Simulation summary

Pd9CuSn2 in No. 123, -1% uniaxial deformation along [110] by GGA-PBEsol -> density of states within about 0.4 eV of the Fermi energy 0.797 states/eV per atom, E_strained − E_unstrained 0.676 meV per atom, stress along the uniaxial loading direction (positive for tension) -1.412 GPa
Hf4TiSe5Te5 in No. 156, -1.5% uniaxial deformation along [1-100] by HSE06 hybrid DFT -> density of states within about 0.4 eV of the Fermi energy 0.178 states/eV per atom
MgZrPd2 in I-4m2 by r2SCAN-L -> density of states within about 0.4 eV of the Fermi energy 0.730 states/eV per atom
Nb2TaVPb4Sb4 in No. 107 by LAK -> density of states within about 0.4 eV of the Fermi energy 0.401 states/eV per atom, spin polarization around the Fermi energy -1.25 %, highest spin magnetic moment among all atomic sites 2.232 μ_B